Within HSEsol, monoclinic Au6MnHf [C2/m] is found to have a mean density of states in a window of roughly ±0.2 eV centred on EF of 0.260 states/eV per atom, a spin polarization near EF of 3.96 % and a highest spin magnetic moment among all atomic sites of 4.574 μ_B.

Within r²SCAN, indium β-alumina (Al11InO17) (+1% biaxial strain in the (10-10) plane) is found to have a cell length c of 23.08 Å, a density of 3.610 g/cm^3, a mean nearest-neighbour distance of 1.835 Å, a shortest Al–neighbor distance in the first coordination shell of 1.726 Å, a longest Al–neighbour distance in the first coordination sphere of 2.057 Å and a lattice strain Δd/d0 of the (10-10) planes of -0.583 %. When unstrained Al11InO17 (beta alumina, P63/mmc) is measured, a = 5.599, c = 22.9 Å (ideal formula; beta alumina normally has excess cation).